Computed values

We ran DFT (r2SCAN) on RbNa2H3 (Immm, No. 71) (+0.75% uniaxial strain along [001]) and found that its computed E_gap is 3.54 eV.
When LaPt4Zn2 (I4/mmm, No. 139) is calculated with HSE12+SOC, the computed E_gap is 0.00 eV.
When In2Ga2PSbAs2 (Pm) (on the lattice of In2Al2PSbAs2) is calculated with hybrid DFT (HSE06), the computed E_gap is 0.56 eV.
When YAu2In (Fm-3m, No. 225) (on the lattice of ZrAu2In) is calculated with DFT (r2SCAN), the computed E_gap is 0.00 eV.
When Al5PSb4 (I-4) (on the lattice of Ga5PSb4) is calculated with B3PW91, the computed E_gap is 2.19 eV.
When BaZnO2 (barium zincate) (Cmcm, No. 63) (+1% biaxial strain in the (010) plane) is calculated with DFT (r2SCAN), the computed E_gap is 2.78 eV.
In experiments on Cs2AgBiBr6 (double perovskite, Fm-3m) at ambient pressure, the band gap is 2.19 eV. When Cs2AgBiBr6 (Fm-3m) (at 2 GPa) is calculated with HSE03, the computed E_gap is 1.88 eV.
When B3AlPSb3 (R3m, No. 160) is calculated with HSEsol, the computed E_gap is 0.00 eV.
When SnSi13 (R3m, No. 160) is calculated with DFT (LDA), the computed E_gap is 0.00 eV.
When AlGaN2 (P4/nmm, No. 129) (4 + 4 superlattice) is calculated with hybrid DFT (HSE06), the computed E_gap is 2.87 eV.
As measured, unstrained LuVO4 (I41/amd) has a band gap of 3.8 eV (single crystal). We ran r2SCAN+D3(BJ) on zircon-type lutetium orthovanadate (+2% uniaxial strain along [110], other dimensions held) and found that its computed E_gap is 3.31 eV.
Experimentally, unstrained ZrS3 (ZrSe3 type, P21/m) has an optical gap of 2.08 eV (single crystal, indirect exciton gap, E perpendicular to b, optical absorption). When ZrS3 (zirconium trisulfide) (P21/m, No. 11) (+3% uniaxial strain along [010], other dimensions held) is calculated with r2SCAN+D3(BJ), the computed E_gap is 1.61 eV.
In experiments on unstrained Mo3Ir (Pm-3n), the band gap is 0 eV (a metal, no gap). We ran DFT (PBEsol) on Mo3Ir (Pm-3n) (-1% uniaxial strain along [111]) and found that its computed E_gap is 0.00 eV.
We ran DFT (PBEsol) on Ga2Al3As3Sb2 (Imm2, No. 44) (-1.5% biaxial strain in the (001) plane) and found that its computed E_gap is 0.68 eV.
We ran hybrid DFT (HSE06) on CdSiPBi (I212121, No. 24) (+1.2% uniaxial strain along [010]) and found that its computed E_gap is 0.30 eV.
We ran HSE12 on ZnZr3O (Pm-3m, No. 221) and found that its computed E_gap is 0.00 eV.